First-principles data

| Compound | Space group | System | Method | Theoretical E_g [eV] |
|---|---|---|---|---|
| PtTaSi | Pnma, orthorhombic | (001) biaxial strain, ε_∥ = +1.5%, ε_⊥ = 0 | r2SCAN+D3(BJ)-ATM+SOC | 0.00 |